## Mg₂Zn₂CdO₅ (Cm)
r²SCAN+D3(BJ)-ATM results
remark: doubtful: it includes the strain energy of another functional's geometry
energy of mixing from Mg2Zn3O5 and Mg2Cd3O5 in the Imm2 structure: 4.195 meV/atom